Simulation summary

A neutral Al monovacancy (site 4 of 5) in Al7 Si1 Sr2 (space group P-4m2) (40-atom cell, from the pure elements) was studied in rMS-RPBEl (remark: doubtful: it includes the strain energy of another functional's geometry), where its formation energy equals 0.43 eV. Within PET-OMat-S+D3(BJ) (machine-learned potential), Bi2 Sb4 Se1 Te8 (space group Cm) (remark: without LO-TO splitting) is found to have a highest zone-center phonon frequency of 161 cm⁻¹.